Computed values

| crystal | space group | system | method | remark | result |
|---|---|---|---|---|---|
| Al4 As2 In1 N3 | No. 160 | - | r2SCAN | - | ρ_calc 4.349 g/cc; average distance from each atom to its closest neighbor 2.018 angstrom; length of lattice vector a 3.523 angstrom; c 44.18 angstrom; mean first-shell distance at the Al site 2.025 angstrom |
| Rh5 Ta1 | No. 65 | - | r2SCAN+rVV10 | - | formation enthalpy -0.4 eV per atom |
| Ba2 Pb1 Se3 Sr1 Te1 | No. 6 | - | DD-r2SCANH | - | calculated Eg (direct) 3.335 eV |
| Al4 Mo1 Pt2 Ti1 | No. 47 | - | r2SCAN | - | near-Fermi-level density of states (DOS, window half-width ≈ 0.2 eV) 0.672 states/eV per atom |
| Al1 Nb1 | No. 227 | - | HSE06 | - | calculated energy gap 0.0 eV |
| ordered BeS₀.₂Te₀.₈ | No. 160 | -1% (10-10) biaxial strain | SevenNet-l3i5 (machine-learned potential) | - | atomic volume 21 A^3/atom |
| Rb2 Sb1 Te4 Y1 | No. 10 | - | LDA | - | average electron effective mass 0.20 m₀ |
| L12 TiPd₃ | - | - | r2SCAN | - | min. optical phonon freq. at Γ (imag. as negative) 138.1 cm-1; λep 0.081; mean free path of electrons at 300 K 39.00 nm |
| Ca1 Cu2 Ni1 | No. 160 | - | PET-OMat-S (machine-learned potential) | - | B0 63 GPa |
| antiperovskite Ca₃SnO | No. 221 | +2.25% (110) biaxial strain | PBEsol | without LO-TO splitting | highest phonon wavenumber at q = 0 (without LO–TO splitting) 287 cm-1 |
| Mg1 Pb4 S1 Se1 Te3 | No. 8 | - | PBEsol | - | formation enthalpy -0.5 eV per atom |
| Ca1 In2 Te4 | No. 82 | - | PBEsol | - | hole effective mass (harmonic mean over directions) 1.017 m₀; G_Hill 6.05 GPa; aggregate Young's modulus Y (VRH) 16.23 GPa; elastic stiffness coefficient c11 52.07 GPa; elastic stiffness coefficient c12 16.67 GPa |
| ordered Ca₄Sn₀.₅Ge₀.₅P | No. 139 | under 1 GPa | HSE06 | without LO-TO splitting | highest phonon wavenumber at q = 0 (without LO–TO splitting) 230 cm-1 |
| Cd3 Mg1 Se6 Zn2 | No. 156 | +2.4% (11-20) biaxial strain | PET-OMat-S (machine-learned potential) | - | E_strain 7.420 meV/atom; average in-plane normal stress (+ tensile, − compressive) 1.808 GPa |
| Ga1 Li1 O4 Zn2 | No. 121 | - | TASK | - | average electron effective mass 0.35 m₀ |
| Cs2HgPbSe4 | I-4 | - | PET-OMAD-S (machine-learned potential) | - | min. optical phonon freq. at Γ (imag. as negative) 20.57 cm-1 |
| LaZrNi2Ge2 | P-3m1 | - | r2SCAN | - | length of lattice vector a 4.189 angstrom; c 7.258 angstrom; ρ_calc 7.419 g/cc; average distance from each atom to its closest neighbor 2.611 angstrom |
| Ge2 Nb3 Si1 Ti3 | No. 189 | - | PBEsol | doubtful | electrical resistivity at 300 K 111 micro-ohm cm |
| Al5 As4 Bi3 In2 | No. 160 | -0.8% strain applied along the [1-100] axis | r2SCAN | - | min. optical phonon freq. at Γ (imag. as negative) 17.57 cm-1 |
| Ge2 Hf1 O8 Si1 | No. 12 | - | r2SCAN | - | atomic volume 10 A^3/atom |
| Ga4 Lu1 Ti2 | No. 139 | +2.4% strain applied along the [001] axis | HSE06 | - | calculated energy gap 0.0 eV |
| Ca1 Mg1 Rb2 Sb2 | No. 115 | - | PET-OMat-S (machine-learned potential) | - | B0 19 GPa |
| MgLa2HfO6 | R-3 | - | MACE-MPA-0 (machine-learned potential) | - | min. optical phonon freq. at Γ (imag. as negative) -50.04 cm-1 |
| As1 Be1 Li1 | No. 186 | - | PBEsol | - | B0 74 GPa |
| Ir1 Mg6 Pd2 | No. 164 | - | r2SCAN | - | calculated energy gap 0.0 eV |
| pyrochlore lutetium titanate | - | under 6 GPa | r2SCAN | - | static dielectric constant ε0 132 |
| Au2 Mg1 Y1 | No. 123 | - | OFR2 | - | atomic volume 20 A^3/atom |
| Ni1 Ru1 | No. 129 | - | PBEsol | - | basal-plane ρe-ph at 300 K 8.834 micro-ohm cm; phonon-induced electrical resistivity in the c direction at 300 K 12.21 micro-ohm cm; λep 0.398; mean free path of electrons at 300 K 5.317 nm |
| As1 Bi3 Nb3 Ta1 | No. 25 | - | optPBE-vdW | - | near-Fermi-level density of states (DOS, window half-width ≈ 0.2 eV) 0.308 states/eV per atom |
| As1 S1 Ta1 | No. 14 | - | HSE06 | - | atomic volume 18 A^3/atom |
| Ba2 H2 S1 | No. 164 | - | AM05 | - | average electron effective mass 0.70 m₀ |
| Pd1 Pt1 Y2 | No. 225 | - | PBEsol | - | formation enthalpy -1.0 eV per atom |